DFT results

asymmetric 52.2° Σ75 CSL boundary (3 -4 0)/(2 -11 10) decorated with oxygen in NiAl (structure type CsCl), lowest-energy decoration found, 3.25 solute atoms per nm²; PBEsol (remark: not checked against measurements; counted from an added atom in the bulk, though it's lower there on a host's site; a lower structure may exist; may depend on the cell's size); segregation energy from an interstitial site in bulk NiAl (negative if bound) (mean per solute atom): -2.48 eV